First-principles data

A neutral As_Ge center in GeAlAsSe (P4/mmm, tetragonal) (32-atom cell, from the pure elements) was studied in DFT-PBE, where its formation energy E_f equals 0.5 eV.

Within DFT-PBE, a neutral V_Al center (site 2 of 3) in ordered Ga0.5Al0.5As (P3m1, trigonal) (48-atom cell, from the pure elements) (remark: doubtful: it includes the strain energy of another functional's geometry) is found to have a formation energy E_f of 3.4 eV.

A neutral V_Ti center in LiSrTiH6 (F-43m, cubic) (36-atom cell, from the pure elements) was studied in DFT-PBEsol, where its formation energy E_f equals 4.5 eV.

Within PET-OMat-S (machine-learned potential), a neutral S_i center in ordered SrSe0.75S0.25 (Pm-3m, cubic) (32-atom cell, from the pure elements) is found to have a formation energy E_f of 0.9 eV.

Within SevenNet-0 (machine-learned potential), a neutral V_Zr center in ZrTiNO (R3m, rhombohedral) (28-atom cell, from the pure elements) is found to have a formation energy E_f of 0.5 eV.

A neutral Te vacancy (next to 2 Ti and 1 Zr) in ZrTi2SnTe8 (P2/m) (24-atom cell, from the pure elements) was studied in PET-OMAD-S (machine-learned potential) (remark: doubtful: it includes the strain energy of another functional's geometry), where its formation energy E_f equals 1.5 eV.

A neutral V_Na center (next to 4 Al, 1 Ge, 4 Na and 4 Si) in ordered NaAlSi0.5Ge0.5 (P4mm, tetragonal) (24-atom cell, from the pure elements) was studied in PET-OMAD-S (machine-learned potential), where its formation energy E_f equals 1.0 eV.

Within MACE-MPA-0 (machine-learned potential), a neutral Se_W center in NbW2MoSe8 (P-6m2, hexagonal) (36-atom cell, from the pure elements) (remark: doubtful: it includes the strain energy of another functional's geometry) is found to have a formation energy E_f of 3.9 eV.

A neutral Ti_i center in ordered Hf0.25Ti0.75O2 (C222, orthorhombic) (36-atom cell, from the pure elements) was studied in WC (remark: doubtful: it includes the strain energy of another functional's geometry), where its formation energy E_f equals -1.0 eV.

A neutral S_Bi center in TlBiS2 (R-3m, rhombohedral) (28-atom cell, from the pure elements) was studied in DFT-PBE (remark: doubtful), where its formation energy E_f equals 3.0 eV.

Within WC, a neutral Si-on-Se antisite in a sheet of HgSiCSe (under +1.5% of biaxial strain in its plane, 36-atom cell, from the pure elements) (remark: doubtful: it includes the strain energy of another functional's geometry) is found to have a formation energy E_f of 0.7 eV.

A neutral V_Hf center (6-fold site) in Hf3Ge2 (P4/mbm, tetragonal) (30-atom cell, Hf-rich) was studied in DFT (r2SCAN) (remark: doubtful: it includes the strain energy of another functional's geometry), where its formation energy E_f equals 3.4 eV.

Within DFT (r2SCAN), a neutral V_Se center in CuRh2Se4 (I41/amd, tetragonal) (28-atom cell, from the pure elements) is found to have a formation energy E_f of 2.2 eV.

Within r2SCAN+rVV10, a neutral Si_Ge center in ordered Ge0.125Si0.875 (R3, rhombohedral) (32-atom cell, Si-rich) (remark: doubtful: it includes the strain energy of another functional's geometry) is found to have a formation energy E_f of 1.4 eV.

A neutral V_Ga center (site 1 of 5) in ordered In0.375Ga0.625N (P3m1, trigonal) (48-atom cell, from the pure elements) was studied in PET-OMat-S+D3(BJ) (machine-learned potential), where its formation energy E_f equals 6.9 eV.

Within DFT (LDA), a neutral Cr_Fe center in CrFeB4 (P-6m2, hexagonal) (24-atom cell, from the pure elements) (remark: doubtful: it includes the strain energy of another functional's geometry) is found to have a formation energy E_f of -0.1 eV.

Within DFT-PBE, a neutral V_Ta center (next to 9 Ge and 1 Si) in Ta3Ge5Si (C2, monoclinic) (27-atom cell, from the pure elements) is found to have a formation energy E_f of 2.2 eV.

A neutral V_Se center (site 5 of 5) in ordered MoSe1.25S0.75 (Cm, monoclinic) (24-atom cell, from the pure elements) was studied in DFT (r2SCAN) (remark: doubtful: it includes the strain energy of another functional's geometry), where its formation energy E_f equals 2.9 eV.

A neutral V_Si center (next to 4 Ge) in Ge2Si (P-1, triclinic) (24-atom cell, Ge-rich) was studied in PBE+rVV10L (remark: doubtful: it includes the strain energy of another functional's geometry), where its formation energy E_f equals 2.0 eV.

Within vdW-DF-C09, a neutral V_Sn center (site 3 of 3) in ordered Si0.5Sn0.5 (Imm2, orthorhombic) (30-atom cell, Si-rich) (remark: doubtful: it includes the strain energy of another functional's geometry) is found to have a formation energy E_f of 1.7 eV.

Within AM05, a neutral Pt_i center in PtNi3Si4 (Pmc21, orthorhombic) (32-atom cell, from the pure elements) (remark: doubtful: it includes the strain energy of another functional's geometry) is found to have a formation energy E_f of 0.0 eV.

A neutral O interstitial in ceria (CeO2) (Fm-3m) (24-atom cell, Ce-rich) was studied in DFT-PBE, where its formation energy E_f equals 7.1 eV.

A neutral V_Sn center (site 1 of 4) in ordered Sn0.5Si0.125Ge0.375 (Pm, monoclinic) (32-atom cell, from the pure elements) was studied in DFT (LDA) (remark: doubtful: it includes the strain energy of another functional's geometry), where its formation energy E_f equals 2.7 eV.

A neutral V_N center (site 2 of 6) in Ga2AlN3 (P3m1, trigonal) (48-atom cell, from the pure elements) was studied in MACE-MPA-0 (machine-learned potential), where its formation energy E_f equals 5.5 eV.